Computed values

Formula & Symmetry & System & Functional & Remark & Result \\
\hline
TaGeSi & I4mm & on the lattice of MoGeSi & DFT (PBE) & - & average distance from each atom to its closest neighbor 2.669 angstrom; mean distance between the tantalum site and the 10 closest atoms 2.684 angstrom \\
NbWMo2S8 & Cm & +2.4% uniaxial strain along [010], other dimensions held & PBE+D3(BJ) & - & average distance from each atom to its closest neighbor 2.408 angstrom; shortest W–neighbor distance in the first coordination shell 2.390 angstrom; distance from W to its farthest first-shell neighbor 2.422 angstrom \\
PbSnO$_{2}$ & - & two-dimensional crystal, -1.5% uniaxial strain along the shortest lattice vector & DFT (PBEsol) & - & average distance from each atom to its closest neighbor 2.249 angstrom; vertical distance between the top and bottom atoms 2.381 angstrom; shortest O–neighbor distance in the first coordination shell 2.231 angstrom; distance from O to its farthest first-shell neighbor 2.302 angstrom; in-plane transverse strain 1.556 % \\
NbHfSTe3 & P3m1 & on the lattice of NbReSTe3 & r2SCAN+rVV10 & - & average distance from each atom to its closest neighbor 2.696 angstrom; mean distance between the hafnium site and the 6 closest atoms 2.683 angstrom \\
hexagonal lithium monoboride & P6$_{3}$/mmc & +4.5% [0001]/[1$\bar{1}$00] shear strain & DFT (PBEsol) & - & average distance from each atom to its closest neighbor 1.934 angstrom; shortest Li–neighbor distance in the first coordination shell 2.314 angstrom; distance from Li to its farthest first-shell neighbor 2.314 angstrom \\
rutile vanadium dioxide & - & (110)-plane biaxial strain: +2.4%, cell clamped out of plane & DFT (PBEsol) & - & average distance from each atom to its closest neighbor 1.929 angstrom; shortest O–neighbor distance in the first coordination shell 1.920 angstrom; distance from O to its farthest first-shell neighbor 1.985 angstrom \\
cubic lithium iodide & - & (001)-plane biaxial strain: -3%, cell clamped out of plane & DFT (PBEsol) & - & average distance from each atom to its closest neighbor 2.863 angstrom; shortest Li–neighbor distance in the first coordination shell 2.863 angstrom; distance from Li to its farthest first-shell neighbor 2.951 angstrom \\
trigonal InGaSb$_{2}$ & P3m1 & +4.5% [11$\bar{2}$0]/[1$\bar{1}$00] shear strain & DFT (PBEsol) & - & average distance from each atom to its closest neighbor 2.691 angstrom; shortest In–neighbor distance in the first coordination shell 2.771 angstrom; distance from In to its farthest first-shell neighbor 2.823 angstrom \\
HfSnSe2Te2 & - & sheet, -1.5% biaxial strain in its plane & DFT (PBE) & - & average distance from each atom to its closest neighbor 2.749 angstrom; vertical distance between the top and bottom atoms 3.466 angstrom; shortest Sn–neighbor distance in the first coordination shell 2.774 angstrom; distance from Sn to its farthest first-shell neighbor 2.956 angstrom \\
Co7Ge2Si2 & P3m1 & +2% biaxial strain in the (10-10) plane, other dimensions held & DFT-LDA & - & average distance from each atom to its closest neighbor 2.281 angstrom; shortest Si–neighbor distance in the first coordination shell 2.230 angstrom; distance from Si to its farthest first-shell neighbor 2.625 angstrom \\
rhombohedral scandium monochloride & R$\bar{3}$m & lattice parameters set to YCl values & r2SCAN+D3(BJ) & - & average distance from each atom to its closest neighbor 2.623 angstrom; mean distance between the scandium site and the 3 closest atoms 2.623 angstrom \\
rhombohedral SnSi$_{4}$C$_{5}$ & R3m & uniaxial strain ∥ [11$\bar{2}$0]: +3%, transverse dimensions constant & DFT (PBEsol) & - & average distance from each atom to its closest neighbor 1.911 angstrom; shortest C–neighbor distance in the first coordination shell 1.853 angstrom; distance from C to its farthest first-shell neighbor 2.067 angstrom \\
Ta2NbN3 & P-6m2 & +1.6% uniaxial strain along [1-100], other dimensions held & DFT (PBE) & - & average distance from each atom to its closest neighbor 2.240 angstrom; shortest N–neighbor distance in the first coordination shell 2.236 angstrom; distance from N to its farthest first-shell neighbor 2.261 angstrom \\
cubic Sr$_{2}$ZrTiO$_{6}$ & Fm$\bar{3}$m & lattice parameters set to Ba$_{2}$ZrTiO$_{6}$ values & DFT (PBE) & - & average distance from each atom to its closest neighbor 2.197 angstrom; mean distance between the strontium site and the 12 closest atoms 2.914 angstrom \\
trigonal InAl$_{2}$N$_{3}$ & P3m1 & uniaxial strain ∥ [1$\bar{1}$00]: -3%, transverse dimensions constant & DFT (PBEsol) & - & average distance from each atom to its closest neighbor 1.924 angstrom; shortest Al–neighbor distance in the first coordination shell 1.860 angstrom; distance from Al to its farthest first-shell neighbor 1.936 angstrom \\
SnRuSr2O6 & C2/m, no. 12 & +2% biaxial strain in the (100) plane, other dimensions held & DFT (PBE) & - & average distance from each atom to its closest neighbor 2.145 angstrom; shortest O–neighbor distance in the first coordination shell 2.038 angstrom; distance from O to its farthest first-shell neighbor 2.141 angstrom \\
tetragonal CdAgCu$_{2}$ & P4/mmm & - & DFT (PBEsol) & doubtful & average distance from each atom to its closest neighbor 2.707 angstrom \\
Ta$_{2}$PdS$_{6}$ & - & two-dimensional crystal, +1% in-plane biaxial strain & DFT (PBEsol) & - & average distance from each atom to its closest neighbor 2.397 angstrom; vertical distance between the top and bottom atoms 3.611 angstrom; shortest S–neighbor distance in the first coordination shell 2.330 angstrom; distance from S to its farthest first-shell neighbor 2.594 angstrom \\
In2GaN2As & P3m1 & +2% uniaxial strain along [0001], other dimensions held & DFT (PBE) & - & average distance from each atom to its closest neighbor 2.217 angstrom; shortest Ga–neighbor distance in the first coordination shell 1.966 angstrom; distance from Ga to its farthest first-shell neighbor 2.208 angstrom \\
CdHgI$_{4}$ & - & two-dimensional crystal & DFT (PBE) & - & average distance from each atom to its closest neighbor 3.042 angstrom; vertical distance between the top and bottom atoms 3.466 angstrom; unit cell dimension a 4.344 angstrom; unit-cell edge length b 7.562 angstrom; mean distance between the iodine site and the 3 closest atoms 3.053 angstrom \\
WTiSi2 & Pmc21 & +3% biaxial strain in the (001) plane, other dimensions held & DFT (PBEsol) & - & average distance from each atom to its closest neighbor 2.557 angstrom; shortest Ti–neighbor distance in the first coordination shell 2.566 angstrom; distance from Ti to its farthest first-shell neighbor 2.648 angstrom \\
hexagonal MoSeTe & P$\bar{6}$m2 & (0001)-plane biaxial strain: -2.25%, cell clamped out of plane & PBE+D3(BJ) & - & average distance from each atom to its closest neighbor 2.610 angstrom; shortest Se–neighbor distance in the first coordination shell 2.533 angstrom; distance from Se to its farthest first-shell neighbor 2.533 angstrom \\
NiAsS3 & - & sheet & DFT (PBE) & - & average distance from each atom to its closest neighbor 2.321 angstrom; vertical distance between the top and bottom atoms 2.541 angstrom; unit cell dimension a 6.201 angstrom; mean distance between the arsenic site and the 4 closest atoms 2.483 angstrom \\
hexagonal lanthana & P$\bar{3}$m1 & uniaxial strain ∥ [11$\bar{2}$0]: +3%, transverse dimensions constant & DFT (PBEsol) & - & average distance from each atom to its closest neighbor 2.437 angstrom; shortest La–neighbor distance in the first coordination shell 2.376 angstrom; distance from La to its farthest first-shell neighbor 2.755 angstrom \\
monoclinic Pt$_{4}$GeSi$_{3}$ & Pm & uniaxial strain ∥ [010]: +1.6%, transverse dimensions constant & DFT (PBE) & - & average distance from each atom to its closest neighbor 2.447 angstrom; shortest Pt–neighbor distance in the first coordination shell 2.416 angstrom; distance from Pt to its farthest first-shell neighbor 3.059 angstrom \\
Y2CuGa8 & P4/mmm & +1% uniaxial strain along [100], other dimensions held & r2SCAN meta-GGA & - & average distance from each atom to its closest neighbor 2.760 angstrom; shortest Cu–neighbor distance in the first coordination shell 2.522 angstrom; distance from Cu to its farthest first-shell neighbor 2.540 angstrom \\
orthorhombic Sc$_{3}$RuIr$_{2}$P$_{3}$ & Amm2 & (010)-plane biaxial strain: +2%, cell clamped out of plane & DFT (PBEsol) & - & average distance from each atom to its closest neighbor 2.529 angstrom; shortest P–neighbor distance in the first coordination shell 2.452 angstrom; distance from P to its farthest first-shell neighbor 2.751 angstrom \\
monoclinic Mg$_{4}$Sb$_{2}$BrCl & P2/m & lattice parameters set to Mg$_{4}$As$_{2}$BrCl values & DFT (PBE) & - & average distance from each atom to its closest neighbor 2.775 angstrom; mean distance between the antimony site and the 6 closest atoms 2.738 angstrom \\
Re$_{2}$SSe$_{3}$ & - & two-dimensional crystal & DFT (PBEsol) & - & average distance from each atom to its closest neighbor 2.439 angstrom; vertical distance between the top and bottom atoms 3.555 angstrom; unit cell dimension a 3.081 angstrom; unit-cell edge length b 5.824 angstrom; mean distance between the rhenium site and the 6 closest atoms 2.498 angstrom \\
rhombohedral HfTi$_{2}$V$_{2}$N$_{5}$ & R3m & (0001)-plane biaxial strain: +1.6%, cell clamped out of plane & DFT (PBE) & - & average distance from each atom to its closest neighbor 2.142 angstrom; shortest V–neighbor distance in the first coordination shell 2.101 angstrom; distance from V to its farthest first-shell neighbor 2.144 angstrom \\
cubic SnSi$_{7}$ & P$\bar{4}$3m & lattice parameters set to Si$_{7}$Ge values & r2SCAN meta-GGA & - & average distance from each atom to its closest neighbor 2.349 angstrom; mean distance between the tin site and the 4 closest atoms 2.482 angstrom \\
CdMnTe2 & Pmmm & +2.4% shear strain between [010] and [100] & DFT (PBEsol) & - & average distance from each atom to its closest neighbor 2.879 angstrom; shortest Te–neighbor distance in the first coordination shell 2.879 angstrom; distance from Te to its farthest first-shell neighbor 2.949 angstrom \\